{"compound": "Zn3WN4", "space_group": "Pmn21", "method": "r²SCAN", "largest principal effective mass of holes [m_e]": 1.75, "energy separation between the highest and second-highest valence bands at the VBM k-point [eV]": 0.51, "minimum splitting between the top two valence bands near the VBM [eV]": 0.42, "energy separation between the VBM and the opposite-spin valence band edge [eV]": 0.00}
{"compound": "orthorhombic BaIn4Te7", "space_group": "Pmn2_1", "method": "r²SCAN+rVV10", "largest principal effective mass of holes [m_e]": 2.98, "energy separation between the highest and second-highest valence bands at the VBM k-point [eV]": 0.04, "minimum splitting between the top two valence bands near the VBM [eV]": 0.00, "energy separation between the VBM and the opposite-spin valence band edge [eV]": 0.00}
{"compound": "orthorhombic PbB2Se4", "space_group": "Pmna", "method": "a calculation of effective masses (r²SCAN on HSE06's structure, without spin-orbit coupling)", "remark": "or more", "largest principal effective mass of holes [m_e]": 50}
{"compound": "Mg(OH)F", "space_group": "Pnma", "method": "r²SCAN", "remark": "or more", "largest principal effective mass of holes [m_e]": 50}
{"compound": "chalcopyrite MgSnAs2", "method": "r²SCAN", "largest principal effective mass of holes [m_e]": 0.56, "energy separation between the highest and second-highest valence bands at the VBM k-point [eV]": 0.09, "minimum splitting between the top two valence bands near the VBM [eV]": 0.02, "energy separation between the VBM and the opposite-spin valence band edge [eV]": 0.00}
{"compound": "irarsite (IrAsS)", "space_group": "P213", "method": "r²SCAN", "largest principal effective mass of holes [m_e]": 0.63, "energy separation between the highest and second-highest valence bands at the VBM k-point [eV]": 0.21, "minimum splitting between the top two valence bands near the VBM [eV]": 0.00, "energy separation between the VBM and the opposite-spin valence band edge [eV]": 0.00}
{"compound": "orthorhombic Mg2GeSiN4", "space_group": "Pmn2_1", "method": "r²SCAN", "remark": "or more", "largest principal effective mass of holes [m_e]": 50}
{"compound": "monoclinic KIn5S8", "space_group": "Cm", "method": "r²SCAN+rVV10", "largest principal effective mass of holes [m_e]": 4.45, "energy separation between the highest and second-highest valence bands at the VBM k-point [eV]": 0.26, "minimum splitting between the top two valence bands near the VBM [eV]": 0.10, "energy separation between the VBM and the opposite-spin valence band edge [eV]": 0.00}